{"compound": "W2Mo3S2Se8", "system": "V substituting for Mo (site 3 of 3) in a sheet, 1 in 6", "method": "DFT (PBEsol)", "work function [eV]": 5.4}
{"compound": "CsBi2F7", "space_group": "Cmmm", "system": "(100) surface, 14.5 Å film", "method": "HSE06 hybrid DFT", "mean distance to the nearest neighbour [Å]": 2.352, "distance between the film's outermost nuclei [Å]": 13.78, "shortest distance between two atoms [Å]": 2.140}